{"compound": "hexagonal wurtzite Al0.86B0.14N(0001) slab between the N-terminated (111) surfaces of two TaN electrodes shorted together", "system": "8 cation planes thick, ordered alloy with zigzag chains of the rarer cation, rock-salt TaN strained to fit the film, single domain, at the interface that the polarization points toward", "method": "r2SCAN+rVV10", "remark": "not checked against measurements; an electrode reconstructed; an interface reacted", "density of atomic contacts across the interface between film-side Al and electrode-side N [per nm²]": 10.8, "shortest distance from a film aluminum atom to an electrode nitrogen atom [angstrom]": 1.91, "⟨d⟩ of Al(film)–N(electrode) contacts [angstrom]": 1.96, "density of atomic contacts across the interface between film-side Al and electrode-side Ta [per nm²]": 10.8, "shortest distance from a film aluminum atom to an electrode tantalum atom [angstrom]": 3.11, "⟨d⟩ of Al(film)–Ta(electrode) contacts [angstrom]": 3.19}
{"compound": "a shorted capacitor of wurtzite Al0.75Y0.25N (0001) between N-ended ZrN(111) electrodes", "system": "8 cation planes thick, ordered alloy with zigzag chains of the rarer cation, rock-salt ZrN strained to fit the film, single domain, at the interface that the polarization points toward", "method": "r2SCAN+rVV10", "remark": "not checked against measurements; an electrode reconstructed; an interface reacted", "density of atomic contacts across the interface between film-side Al and electrode-side N [per nm²]": 8.1, "shortest distance from a film aluminum atom to an electrode nitrogen atom [angstrom]": 1.93, "⟨d⟩ of Al(film)–N(electrode) contacts [angstrom]": 1.94, "density of atomic contacts across the interface between film-side Y and electrode-side N [per nm²]": 2.7, "shortest distance from a film yttrium atom to an electrode nitrogen atom [angstrom]": 2.25, "⟨d⟩ of Y(film)–N(electrode) contacts [angstrom]": 2.25}